formula & symmetry & case & functional & median mean free path of heat carriers [nm] & v_median of heat-carrying phonons [km/s] & τ_median of heat-conducting phonons [ps] \\
\hline
Ba2MgAsP & Cmc21 & 600 K & r2SCAN+rVV10 & 20 & 2.1 & 9.1 \\